HSE run on zinc-blende CdTe in F-43m, In on Cd's site next to Na on Cd's site finished: net spin moment (charge 0) = 0 μB